| Compound | Space group | System | Functional | Remark | Log10 of the vacancies per host atom needed to trap half of the S (100 °C) | Log10 of the vacancies per host atom needed to trap half of the S (400 °C) | Log10 of the vacancies per host atom needed to trap half of the S (800 °C) |
|---|---|---|---|---|---|---|---|
| Si2Ti | Cmcm | V_Si–S complex, lowest-energy Si site | RPBE on rescaled r2SCAN geometries | not checked against measurements; includes the vacancy's move to another kind of site | -58.7 | -32.7 | -20.7 |
| IrO2 | P4_2/mnm | V_Ir–S complex | RPBE on rescaled r2SCAN geometries | not checked against measurements | -55.8 | -31.3 | -19.9 |
| NZr | Fm-3m | V_N–S complex | RPBE on rescaled r2SCAN geometries | not checked against measurements; the lowest interstitial has a host atom off its site, which may take a high barrier to reach; in the undisturbed crystal it would dissolve less, bind to vacancies much more strongly and perhaps move faster; the small cell strains the interstitial, raising its energy | -73.0 | -40.0 | -24.7 |
| Si2W | I4/mmm | V_W–S complex | PBEsol on rescaled r2SCAN geometries | not checked against measurements | -67.4 | -37.8 | -24.0 |